Computed values

Crystal & Symmetry & System & Theory & Remark & Ionization potential [eV] & measured \\
\hline
rocksalt silver chloride(110) & - & d$_{slab}$ = 15.4 Å & r²SCAN+rVV10 & - & 5.70 & AgCl (Fm-3m): ionisation energy 6 eV (photoemission threshold) \\
hafnium titanate (HfTiO$_{4}$) & P-42$_{1}$m, tetragonal & (100) slab, d$_{slab}$ = 9.4 Å & LDA & - & 7.89 & - \\
Ga4AlP2As3 & R3m & (11-20) surface, 7.8 Å film & PBE & - & 5.08 & - \\
Ge3Si3P4As2 & Cm & sheet, 1 layer & LDA & doubtful & 5.67 & - \\